* Bi2Sb2Se3Te3 in C2/m, sheet, 1 layer: PBE+D3(BJ) E_f -0.16 eV atom⁻¹
* NaMnAs in #129, neutral antisite As on the Mn sublattice, 24-atom simulation cell: DFT (PBE) average outward displacement of the defect's nearest neighbors 0.234 Å, maximum host-atom displacement Δr_max 0.234 Å
* CdRh2O4 in #227: DFT-LDA (remark: doubtful: it includes the strain energy of another functional's geometry) E_f -1.05 eV atom⁻¹
* NiPdGe in #189: r2SCAN meta-GGA (remark: doubtful) electronic density of states near the Fermi level (within about 0.4 eV) 0.386 states/eV per atom
* Ba2GeSi in #38, neutral vacancy on the Ba sublattice (next to 8 Ba, 4 Ge and 3 Si), vs. pure elements, 28 atoms/cell: DFT (PBE) (remark: doubtful: it includes the strain energy of another functional's geometry) E_f 1.90 eV
* Ga4AlAs2Sb3 in #160, neutral vacancy on the Sb sublattice (next to 1 Al and 3 Ga), 30-atom simulation cell: optB88-vdW electronic density of states near the Fermi level (within about 0.4 eV) 0.164 states/eV per atom
* ZrPtSiGe in Pmm2: DFT (PBE) (remark: doubtful: it includes the strain energy of another functional's geometry) energy relative to the composition-weighted average of ZrPtSi2 and ZrPtGe2 in their Pmma forms -0.977 meV per atom
* YNbO4 in P2/c, (001) surface, 10.5 Å film: PBE0@PBE ionization energy 8.78 eV
* AuCu in Pmmn, (100) surface, 7.0 Å film: DFT (PBEsol) mean NN distance 2.545 Å, slab thickness d between the centres of the outermost atoms 5.663 Å, shortest nearest-neighbor distance 2.483 Å
* BaMgGe in P4/nmm, (100) surface, 4.6 Å film: DFT (PBEsol) ionization energy 2.06 eV
* NaLiAl2O4(010) surface in #12, 7.1-Å-thick slab: DFT (PBEsol) calculated smallest direct gap 3.141 eV
* PbSn2SSe2 in #164: PET-OMat-S (machine-learned potential) E_f -0.47 eV atom⁻¹